Within DFT (r2SCAN), SrFe<sub>4</sub>Si<sub>2</sub>P<sub>2</sub> in I4/mmm, No. 139 is found to have a max. atomic moment of 1.36 μB, a J<sub>s</sub> of 0.00 T, a spin polarization ratio at the Fermi energy (absolute value) of 0.00 % and an energy of the lowest non-ferromagnetic order relative to the ferromagnetic state of -63 meV per magnetic atom. Tc<sub>3</sub>MnRu<sub>3</sub>B<sub>3</sub> in P6<sub>3</sub>mc, No. 186 was studied in DFT (PBEsol), where its max. atomic moment equals 1.32 μB, its J<sub>s</sub> equals 0.00 T, its spin polarization ratio at the Fermi energy (absolute value) equals 0.00 % and its energy of the lowest non-ferromagnetic order relative to the ferromagnetic state equals -17 meV per magnetic atom. Within DFT (r2SCAN), Fe<sub>3</sub>CoAl<sub>4</sub> in Cmmm, No. 65 is found to have a max. atomic moment of 2.03 μB, a J<sub>s</sub> of 0.00 T and a spin polarization ratio at the Fermi energy (absolute value) of 0.00 %. Within r²SCAN+U, Mg<sub>7</sub>Mn<sub>5</sub>V<sub>4</sub>O<sub>16</sub> in R3m, No. 160 is found to have a max. atomic moment of 4.22 μB, a J<sub>s</sub> of 0.00 T and an energy of the lowest non-ferromagnetic order relative to the ferromagnetic state of -154 meV per magnetic atom. Within DFT (r2SCAN), CoMn₂Y in Pnma, no. 62 is found to have a max. atomic moment of 3.75 μB, a J<sub>s</sub> of 0.00 T, a spin polarization ratio at the Fermi energy (absolute value) of 0.00 % and an energy of the lowest non-ferromagnetic order relative to the ferromagnetic state of -7 meV per magnetic atom. Within DFT (r2SCAN), Co<sub>3</sub>Cd<sub>3</sub>In<sub>4</sub> in R-3m, No. 166 (remark: the magnetic order is undecided) is found to have a max. atomic moment of 1.69 μB, a J<sub>s</sub> of 0.27 T, a spin polarization ratio at the Fermi energy (absolute value) of 19 % and an energy of the lowest non-ferromagnetic order relative to the ferromagnetic state of 0.6 meV per magnetic atom. Within r²SCAN+U+rVV10, Fe(AsF<sub>6</sub>)<sub>2</sub>F in Pnma, No. 62 is found to have a max. atomic moment of 4.08 μB, a J<sub>s</sub> of 0.00 T and an energy of the lowest non-ferromagnetic order relative to the ferromagnetic state of -40 meV per magnetic atom. Within DFT (r2SCAN), Y2MnNi2Ge5 in Ibam is found to have a max. atomic moment of 3.12 μB, a J<sub>s</sub> of 0.00 T, a spin polarization ratio at the Fermi energy (absolute value) of 0.00 % and an energy of the lowest non-ferromagnetic order relative to the ferromagnetic state of -8 meV per magnetic atom. MnCoPtSi in F-43m, No. 216 was studied in DFT (r2SCAN), where its max. atomic moment equals 3.79 μB, its J<sub>s</sub> equals 1.34 T, its spin polarization ratio at the Fermi energy (absolute value) equals 99 % and its energy of the lowest non-ferromagnetic order relative to the ferromagnetic state equals 59.5 meV per magnetic atom. Within DFT (r2SCAN), Y<sub>2</sub>CoTi<sub>2</sub>N<sub>5</sub> in Immm, No. 71 is found to have a max. atomic moment of 0.46 μB, a J<sub>s</sub> of 0.00 T, a spin polarization ratio at the Fermi energy (absolute value) of 0.00 % and an energy of the lowest non-ferromagnetic order relative to the ferromagnetic state of -13.6 meV per magnetic atom. TaMn3C in Pm-3m was studied in DFT (r2SCAN), where its max. atomic moment equals 2.24 μB, its J<sub>s</sub> equals 0.13 T and its spin polarization ratio at the Fermi energy (absolute value) equals 14 %. Ni<sub>2</sub>Pd<sub>3</sub>Au in Amm2, No. 38 was studied in DFT (r2SCAN) (remark: the magnetic order is undecided), where its max. atomic moment equals 1.02 μB, its J<sub>s</sub> equals 0.36 T, its spin polarization ratio at the Fermi energy (absolute value) equals 73 % and its energy of the lowest non-ferromagnetic order relative to the ferromagnetic state equals 10 meV per magnetic atom. Within r²SCAN+U, Ni2TiO4 in Fd-3m is found to have a max. atomic moment of 1.69 μB and an energy of the lowest non-ferromagnetic order relative to the ferromagnetic state of 1 meV per magnetic atom. AgF<sub>2</sub> in I2<sub>1</sub>2<sub>1</sub>2<sub>1</sub>, No. 24 was studied in DFT (r2SCAN), where its max. atomic moment equals 0.45 μB, its J<sub>s</sub> equals 0.00 T and its energy of the lowest non-ferromagnetic order relative to the ferromagnetic state equals -61 meV per magnetic atom. Measurements on AgF2 (orthorhombic, Pbca) find an ordered moment of 0.66 μB (for Ag, 4.2 K). MnTi<sub>2</sub>GeO<sub>6</sub> in P-3, No. 147 was studied in r²SCAN+U, where its max. atomic moment equals 4.14 μB, its J<sub>s</sub> equals 0.00 T and its energy of the lowest non-ferromagnetic order relative to the ferromagnetic state equals -28 meV per magnetic atom. Within DFT (r2SCAN), Ba<sub>8</sub>Cu<sub>3</sub>Nb<sub>5</sub>O<sub>24</sub> in Amm2, No. 38 is found to have a max. atomic moment of 0.57 μB, a J<sub>s</sub> of 0.00 T and a spin polarization ratio at the Fermi energy (absolute value) of 0.00 %. Within DFT (r2SCAN), MnZr<sub>3</sub>N<sub>5</sub> in C2/m, No. 12 (remark: the magnetic order is undecided) is found to have a max. atomic moment of 3.34 μB, a J<sub>s</sub> of 0.08 T, a spin polarization ratio at the Fermi energy (absolute value) of 48 % and an energy of the lowest non-ferromagnetic order relative to the ferromagnetic state of -43 meV per magnetic atom. Within DFT (r2SCAN), CaMgSc<sub>2</sub>Ti<sub>5</sub>V<sub>6</sub>N<sub>15</sub> in C2, No. 5 is found to have a max. atomic moment of 1.45 μB, a J<sub>s</sub> of 0.00 T and a spin polarization ratio at the Fermi energy (absolute value) of 0.00 %. Within r²SCAN+U, BaLa<sub>2</sub>MnO<sub>6</sub> in P2<sub>1</sub>, No. 4 is found to have a max. atomic moment of 2.65 μB, a J<sub>s</sub> of 0.00 T and an energy of the lowest non-ferromagnetic order relative to the ferromagnetic state of -2 meV per magnetic atom. LaCr3As3 in R3m was studied in r²SCAN+rVV10, where its max. atomic moment equals 3.36 μB, its J<sub>s</sub> equals 0.24 T, its spin polarization ratio at the Fermi energy (absolute value) equals 12 % and its energy of the lowest non-ferromagnetic order relative to the ferromagnetic state equals -103 meV per magnetic atom. gamma-LiFeO<sub>2</sub> in I4<sub>1</sub>/amd, No. 141 was studied in r²SCAN+U, where its max. atomic moment equals 3.96 μB, its J<sub>s</sub> equals 0.00 T and its energy of the lowest non-ferromagnetic order relative to the ferromagnetic state equals -176 meV per magnetic atom. As measured, LiFeO2 (I41/amd) has an ordered moment of 4.5 μB (tetragonal, for Fe, 77 K). Within DFT (r2SCAN), CoNi<sub>2</sub>Ge<sub>2</sub> in C2/m, No. 12 is found to have a max. atomic moment of 0.87 μB, a J<sub>s</sub> of 0.00 T, a spin polarization ratio at the Fermi energy (absolute value) of 0.00 % and an energy of the lowest non-ferromagnetic order relative to the ferromagnetic state of -16 meV per magnetic atom. Zn<sub>3</sub>Co<sub>2</sub>MnO<sub>6</sub> in Pm, No. 6 was studied in r²SCAN+U (remark: the magnetic order is undecided), where its max. atomic moment equals 3.96 μB, its J<sub>s</sub> equals 0.00 T and its energy of the lowest non-ferromagnetic order relative to the ferromagnetic state equals -87 meV per magnetic atom. BiMnO<sub>2</sub>F in Cc, No. 9 was studied in r²SCAN+rVV10, where its max. atomic moment equals 4.01 μB, its J<sub>s</sub> equals 0.00 T and its energy of the lowest non-ferromagnetic order relative to the ferromagnetic state equals -50 meV per magnetic atom.